Crystal, Space group, System, Method, Remark, Result
"loss of one Cl atom from adsorbed BCl2 to the Mo(111) surface, leaving BCl* and Cl*", -, -, RPBE//rev-vdW-DF2, not checked against measurements, reaction energy (each species adsorbed separately) -1.26 eV
underdense amorphous InGaZnO4 of density 4.75 g/cm³, -, "O atom (bonded to 1 In, 1 Ga and 1 Zn; 3.01 Å from the defect) at an O vacancy (charge 0; the missing O was bonded to 1 In, 1 Ga and 1 Zn; nearest metals Ga at 1.5 Å, In at 1.9 Å, Zn at 2.2 Å, Ga at 3.3 Å and Ga at 3.4 Å)", HSE06 on r2SCAN geometries, such values missed their lab check; a learned potential made the glass, quadrupole coupling C_Q of ¹⁷O 4.99 MHz
gas-phase reaction As(vinyl)3 → As(vinyl)2 + vinyl, -, -, PBE0-D3(BJ), not checked against measurements, bond dissociation enthalpy at 298 K 269.8 kJ/mol; reaction entropy at 298 K and 1 bar 170 J/(mol K)
a-In–Ga–Zn–O with cation ratio In:Ga:Zn = 2:3:1, -, "O atom (bonded to 1 In and 2 Ga; 2.67 Å from the defect) at an O vacancy holding one H (charge -1; as H on metal; the missing O was bonded to 2 In and 1 Ga; nearest metals Ga at 1.8 Å, In at 2.2 Å, In at 2.2 Å, Ga at 3.4 Å and In at 3.5 Å)", LAK on r2SCAN geometries, "such values missed their lab check; a learned potential made the glass; it may ionize in a larger cell; metals trap two of the electrons, and in HSE06 such forms are almost never as stable as charge +1; includes a lasting rearrangement of the glass", quadrupole coupling C_Q of ¹⁷O 2.98 MHz
amorphous oxide of In and Ga in the atomic ratio 2:1, -, "Ga atom (neighbours O at 1.83, 1.85, 1.88 and 1.88 Å; nearest metal Ga at 2.87 Å; 2.8 Å from the defect) at interstitial H (charge +1; as a hydroxyl; nearest metals Ga at 2.4 Å, In at 2.7 Å, Ga at 2.8 Å, Ga at 3.0 Å and In at 3.2 Å)", r²SCAN, such values missed their lab check; a learned potential made the glass, quadrupole coupling C_Q of ⁷¹Ga -14.5 MHz; field-gradient asymmetry η 0.41
pristine (100) facet of Cu, -, "ordered monolayer of the thiol C4H10S (R-SH → RS* + ½ H2, R = butyl), molecular coverage 5.26 nm⁻², 2 per periodic cell", rev-vdW-DF2, this kind of calculation missed its lab check; without the metal adatoms that real thiolates bind; such tilts were far too large, mean tilt of the tails from the surface normal 32 degrees
the gas-phase ion-pair formation e⁻ + Sn(GeH3)Cl3 → Sn(GeH3)Cl2⁺ + Cl⁻ + e⁻, -, -, B2GP-PLYP-D3(BJ)//ωB97X-D3(BJ), not checked against measurements, thermochemical threshold energy at 0 K 7.62 eV
MoF6/anatase TiO2(101) adsorption system with a bare substrate, -, "molecular adsorption, coverage 0.86 nm⁻²", RPBE-D3//r2SCAN+rVV10, "not checked against measurements; at best metastable, as a reacted form is lower in r2SCAN+rVV10", adsorption energy (negative if bound) -0.05 eV
"WO2(OH)-OWO2OH + 2 HF reaction (aqueous, W-O cleavage, WO3 cluster model)", -, "route starting with metal binding of the new group, in 1 M pre-associated etchant with 3 extra explicit solvent waters", ωB97M-V/C-PCM//B3LYP-D4, "this method missed its lab check; rough, as its top isn't a saddle; the metal has fewer neighbors than in many solids, so may react far more easily than its film; the metal may hold too few waters; ωB97M-V's barriers on metals are below measured ones; forms with a further bridge, which can be much lower, were left out", "Gibbs energy barrier at 25 °C (largest rise from the reactants or any minimum reached first) 46.1 kJ/mol; log10 of the Eyring rate per bond in s⁻¹ (25 °C, 1 mol/L of preassociated etchant) 4.7"
gaseous VCl3(NMe2)⁻, -, "triplet, anion of: trichloro(dimethylamido)vanadium", ωB97X-D3(BJ), -, shortest V-Cl distance (center to ligand) 2.275 Å; longest V-Cl distance (center to ligand) 2.288 Å; V-N distance 1.858 Å; smallest Cl-V-Cl angle 108 degrees; largest Cl-V-Cl angle 112 degrees; smallest Cl-V-N angle 106 degrees
silicon carbide (SiC), "P6_3mc, No. 186", "polytype 4H, tensile axis [0001], other σ_ij = 0", r²SCAN, -, strain energy (at 1% tensile strain) 1.8 meV/atom; strain energy (at 2.5% tensile strain) 11.0 meV/atom; strain energy (at 5% tensile strain) 42.3 meV/atom; strain energy (at 7.5% tensile strain) 90.7 meV/atom; strain energy (at 10% tensile strain) 152.8 meV/atom; strain energy (at 12.5% tensile strain) 224.4 meV/atom
Co2ZrSi2, "I4/mmm, No. 139", DFT-r2SCAN optimised crystal structure, LAK, -, ballistic conductance per area (across the (001) plane) 0.700 ×10¹⁵ S/m²; ballistic conductance per area (across the (100) plane) 0.484 ×10¹⁵ S/m²; ballistic conductance per area (across the (110) plane) 0.464 ×10¹⁵ S/m²; ballistic conductance per area (across the (101) plane) 0.517 ×10¹⁵ S/m²; ballistic conductance per area (across the (111) plane) 0.492 ×10¹⁵ S/m²
pristine rhodium (111) substrate, -, "O atom (bonded to C) of intact adsorbed CO, at a coverage of 1.01/nm²", r2SCAN ΔSCF on r2SCAN+rVV10 geometries, not checked against measurements, "core-level O 1s binding-energy shift (relative to O bonded to C in gaseous CO, after adding the adsorbate-free surface's work function) -7.20 eV; initial-state part of the O 1s shift (relative to O bonded to C in gaseous CO, after adding the adsorbate-free surface's work function) -1.61 eV; final-state (screening) part of the O 1s shift (relative to O bonded to C in gaseous CO, after adding the adsorbate-free surface's work function) -5.59 eV"
amorphous oxide of In and Zn in the atomic ratio 1:5, -, "O atom (neighbours Zn at 1.92 Å (which has 5 O), Zn at 1.93 Å (4 O), Zn at 1.95 Å (4 O), Zn at 2.06 Å (5 O)), quenched, defect-free, sample ID 1", r²SCAN, not checked against measurements; a learned potential made the glass, initial-state O 1s binding-energy shift (relative to its element's mean in the defect-free film) -0.63 eV
the second transition state in the aqueous oxidation of the Ge-Si bond of Ge(SiH3)(OH)2-SiH3 (a cluster model of SiGe) by HO2⁻, -, "2 further explicit waters, etchant at 1 mol/L, multistep oxidation; at this point: Si-O forms and Ge-O breaks", B3LYP-D4/C-PCM, -, Ge-Si distance (bond to the leaving group) 2.379 Å; magnitude of the imaginary frequency 67 cm-1
(0001)-oriented alpha-quartz SiO2 substrate with 9.7 geminal surface hydroxyls per nm², -, "ordered monolayer of the aminosilane C12H29NSi (O-H* + R-SiMe2(NMe2) → O-SiMe2R* + HNMe2, R = octyl)", BEEF-vdW on rev-vdW-DF2 geometries, "not checked against measurements; a small difference, which magnifies errors", "reaction energy per added molecule (on going from 1.95 to 2.44 per nm², negative if favourable) -0.5 eV; reaction energy per added molecule (on going from 2.44 to 3.25 per nm², negative if favourable) 1.1 eV"